Calculations on an ordered monolayer of the sulfonic acid C6H6O3S (R-SO3H → RSO3* + ½ H2, R = phenyl) on adsorbate-free RuAl(110) (3.19 molecules per square nanometre, with 2 in the computational cell) with rev-vdW-DF2 (remark: this kind of calculation missed its lab check; r2SCAN+rVV10's magnetism here may be an artefact; such changes were mostly too negative; a ring has leant over, and binds through its carbons) yield a change in work function on coating of -1.40 eV.
Calculations on an ordered monolayer of the thiol C6H5F9S (R-SH → RS* + ½ H2, R = 1H,1H,2H,2H-perfluorohexyl) on pristine Rh(111) (3.22 molecules per square nanometre, with 2 in the computational cell) with BEEF-vdW on rev-vdW-DF2 geometries (remark: this kind of calculation missed its lab check; such changes were mostly too negative) yield a change in work function on coating of 0.03 eV.